{"compound": "Ir₃Pd₂Hg₃Te₆", "space_group": "Cmcm", "method": "DFT (r2SCAN)", "incompressibility [GPa]": 86}
{"compound": "Ni₄MgP₂", "space_group": "P4₂/mnm", "method": "DFT (r2SCAN)", "ρ [g/cm^3]": 6.33, "energy relative to the most stable decomposition products [meV/atom]": -2, "atomisation energy per atom [eV/atom]": 4.44, "density of states at the Fermi level [per eV per atom]": 0.46}
{"compound": "Ga₄Zr", "space_group": "P4/mmm", "method": "DFT (r2SCAN)", "magnetization M [μB per atom]": 0.00}
{"compound": "Ra₂GeO₄", "space_group": "Pbam", "method": "DFT (r2SCAN)", "weighted surface energy of the Wulff shape [J/m^2]": 0.63, "largest {hkl} Wulff area fraction [%]": 34, "flatness of the equilibrium crystal shape": 1.51, "degree of elongation of the equilibrium particle shape": 1.24, "sphericity (Wulff construction)": 0.88, "E_form (5 nm NP) [eV/atom]": -2.496}
{"compound": "Ir2ZnTe", "space_group": "P4/nmm", "method": "DFT (r2SCAN)", "magnetization M [μB per atom]": 0.00}
{"compound": "Rb₂Ga₂O₇B₂", "space_group": "P2₁/c", "method": "DFT (r2SCAN)", "ρ [g/cm^3]": 3.73, "energy relative to the most stable decomposition products [meV/atom]": -19, "atomisation energy per atom [eV/atom]": 5.36}
{"compound": "Tc4GeAs6Te", "space_group": "Pm", "method": "DFT (LDA)", "ρ [g/cm^3]": 8.29, "energy relative to the most stable decomposition products [meV/atom]": 133, "density of states at the Fermi level [per eV per atom]": 0.71}
{"compound": "InNi₂Nd₂ (211) surface", "space_group": "P4/mbm", "system": "spin-unpolarized", "method": "DFT (r2SCAN)", "work function φ [eV]": 3.34}